## SrCuSF (space group #129)
DFT (PBEsol) results
bulk modulus: 76 GPa

## SnGe3Se3Te (space group #6)
LC-ωPBE results
calculated band gap: 4.35 eV

## KRbTlI3 (potassium rubidium thallium iodide) (space group #15)
r2SCAN meta-GGA results
highest zone-centre vibration of the computed cell: 112.4 cm⁻¹
energy of mixing from K2TlI3 and Rb2TlI3 in the Immm structure: 1.158 meV/atom

## VPd2 (space group Cmcm), on the lattice of VCu2
DFT (PBEsol) results
lowest optical phonon at the zone centre (negative if imaginary): 144.9 cm⁻¹

## intermetallic CuAuSn (space group #139), biaxial ε_∥ = +1%, (001) plane
r2SCAN+SOC results
volume: 18.1 Å³ per atom

## AlB3P2As2 (space group #156)
HSEsol results
volume: 14.3 Å³ per atom

## GaAlIn3BAs6 (space group #8)
PET-OMat-S+D3(BJ) (machine-learned potential) results
formation energy: -0.09 eV per atom

## Sn2Sc2Te5 (tin scandium telluride) (space group #164)
r2SCAN+rVV10 results
volume: 31.1 Å³ per atom

## intermetallic Y3Rh2Ag (space group #123), biaxial ε_∥ = -0.75%, (001) plane
r2SCAN meta-GGA results
calculated band gap: 0.00 eV

## NaCdI3 (space group C2/m), on the lattice of AgCdI3
N12-SX results
calculated band gap: 3.00 eV

## Si2CGe (space group #115)
GFN1-xTB (tight binding) results
lowest optical phonon at the zone centre (negative if imaginary): 84.54 cm⁻¹

## ZrSi2C3 (space group #44), -3.6% biaxial strain in (100), no Poisson relaxation
r2SCAN meta-GGA results
energy relative to the unstrained cell: 53.59 meV/atom
mean in-plane stress, positive in tension: -21.02 GPa

## intermetallic MnAu2 (space group #71)
HSE06 hybrid DFT results
net magnetic moment: 1.46 μB per atom
observed: MnAu2 (I4/mmm): saturation moment per atom 1.16 μB (in a saturating field, field-induced ferromagnetic state, above 20 kOe)

## Pb5Se7 (lead selenide) (space group #12), at the lattice parameters of Sn5Se7
SOGGA11 results
density of states within about 0.4 eV of the Fermi level: 0.403 states/eV per atom

## NaInSnF6 (sodium indium tin fluoride) (space group #149)
HSE06 hybrid DFT results
calculated smallest direct gap: 4.245 eV

## intermetallic HfZr2In9 (space group #69)
HSE06 hybrid DFT results
volume: 22.3 Å³ per atom